First-principles data

Task: estimate the PBEsol result for the (100) surface of BaPtIn3 (space group I4mm) (4.8 Å film).
Answer: density of states within about 0.2 eV of the Fermi level 0.785 states/eV per atom

Task: estimate the LDA result for HfCoSi (space group P4/nmm).
Answer: density of states within about 0.2 eV of the Fermi level 0.759 states/eV per atom

Task: estimate the AM05 result for SrMgAg2Ga2 (space group P-3m1, no. 164).
Answer: density of states within about 0.2 eV of the Fermi level 0.408 states/eV per atom

Q: What does PBEsol give for a (110)-oriented surface of Mn3FeNi2 (space group P4/mmm, no. 123) (t_film = 4.0 Å)?
A: The density of states within about 0.2 eV of the Fermi level is 0.766 states/eV per atom, the spin polarisation near the Fermi level is -20.36 % and the largest spin moment on one atom is 3.649 μB.

Task: estimate the AM05 result for a (11-20)-oriented surface of TiNbC (space group R3m, no. 160) (t_film = 4.6 Å) (remark: doubtful: the k-mesh, or the interpolation on it, may be too coarse).
Answer: density of states within about 0.2 eV of the Fermi level 1.125 states/eV per atom

Task: estimate the HSE03 result for a (100)-oriented surface of Ta2MoSi2 (space group P4/mbm, no. 127) (t_film = 13.1 Å).
Answer: density of states within about 0.2 eV of the Fermi level 0.358 states/eV per atom

Task: estimate the PBEsol result for a (111)-oriented surface of PuRh3 (space group Pm-3m, no. 221) (t_film = 11.4 Å).
Answer: density of states within about 0.2 eV of the Fermi level 4.237 states/eV per atom

Q: What does HSE06 give for a (010)-oriented surface of Ni2Si (space group Pmmn, no. 59) (t_film = 5.6 Å)?
A: The density of states within about 0.2 eV of the Fermi level is 0.317 states/eV per atom.